Task: estimate the SG4 result for In2Ge2O5 in P-3m1, No. 164.
Answer: median ħω of optical transitions 3.811 eV

Q: What does GGA-PBEsol give for Hf4NbFe5 in P4/mmm, No. 123 (moments aligned ferromagnetically)?
A: The calculated energy gap is 0.0 eV.

Task: estimate the PBEsol+DMFT result for LiTiSe2 in R-3m (on the lattice of LiCrSe2).
Answer: largest screened d-shell local moment in the paramagnetic phase 0.497 Bohr magnetons, largest instantaneous d-shell magnetic moment 1.549 Bohr magnetons and effective mass enhancement 1.565

Q: What does r²SCAN give for La6Sn3O2 in I4/mmm, No. 139?
A: The lattice constant a is 4.920 Å, the lattice parameter c is 26.54 Å, the crystal density is 6.314 g cm⁻³ and the mean NN distance is 2.723 Å.